Formula & Symmetry & Method & Electronic density of states near the Fermi level (within about 0.2 eV) [states/eV per atom] & Spin polarization near the Fermi level [%] & Maximum spin magnetic moment on a single atom [μB] \\
\hline
Co₃Ni & I4/mmm, no. 139 & r2SCAN & 0.743 & -66.92 & 2.015 \\